According to PBEsol+DMFT at 600 K, orthorhombic MnPd$_3$O$_6$ (space group Cmmm, No. 65) has a magnetic-ion contribution to the states at the poorer edge of the DMFT gap (0 if there is no gap or a wide band sets it) of 1 % and a DMFT lasting moment m averaged over the Mn sites of 4.8 Bohr magnetons.